Computed values

RPBE//rev-vdW-DF2 predicts that H abstraction from the hfac ligand, Rh(hfac)(CO)₂* → Rh(CF₃C(O)CC(CF₃)O)(CO)₂* + H*, on NH-covered Rh(211) (5.6 nm⁻²) (1.78 nm² cell, hfac: hexafluoroacetylacetonate) has an energy of the transition state relative to the gas-phase reactant of 1.76 eV. r2SCAN+rVV10//rev-vdW-DF2 predicts that the dissociation of adsorbed (CH₃)₂NNH₂ into adsorbed N(CH₃)₂ and adsorbed NH₂ on Ru(0001) bearing 2.5 acetylacetonate ligands per nm² (1.59 nm² cell, acac: acetylacetonate) (remark: the same calculation in rev-vdW-DF2 missed its lab check on clean surfaces' barriers; any barrier to entering the layer is left out) has an energy of the transition state relative to the gas-phase reactant of -0.69 eV. optB88-vdW//rev-vdW-DF2 predicts that MoCl₄* → MoCl₃* + Cl* on Mo(321) precovered with 12.6 NH/nm² (supercell area of 1.11 nm²) (remark: the same calculation in rev-vdW-DF2 missed its lab check on clean surfaces' barriers; any barrier to entering the layer is left out) has an energy of the transition state relative to the gas-phase reactant of -3.75 eV. RPBE//rev-vdW-DF2 gives *IrCl(CO)₃ → *Ir(CO)₃ + *Cl on Ir(111) predosed with chlorine to 6.8 atoms nm⁻² (supercell area of 1.03 nm²) (remark: the barrier may be too high, as the path starts above the reactants' lowest state; the saddle has no imaginary mode on a rigid slab) an energy of the transition state relative to the gas-phase reactant of 1.37 eV and an energy of the transition state less that on the clean surface, both relative to the gas of 2.82 eV.